First-principles data

When Ge2Si2C (R3m, #160) (-3% isotropic strain within the (0001) plane) is calculated with GGA-PBEsol, the DOS near E_F (about ±0.2 eV) is 0.227 states/eV per atom and the average in-plane stress (tensile positive) is -4.592 GPa.
When HgSiN2 (P3m1, #156) (at 10 GPa) is calculated with GGA-PBE, the atomic volume is 11.9 Å3/atom.